* HfO$_{2}$ (Pbcn, SG 60) with terbium at 6.25% of cation sites, charge neutrality being kept by oxygen vacancies at 1.56% of oxygen sites, cell and ions relaxed to zero stress, single Hf$_{30}$Tb$_{2}$O$_{63}$ SQS cell: r2SCAN+rVV10 effective CN of Tb 5.6, mean bond length at Tb sites 2.260 angstrom, effective CN of Hf 5.7, mean bond length at Hf sites 2.078 angstrom, effective CN of O 2.9, mean bond length at O sites 2.085 angstrom